DFT results

Formula, Space group, Method, Calculated band gap [eV]
Ga3AlP3Sb, "Cm, monoclinic", DD-r2SCANH, 1.45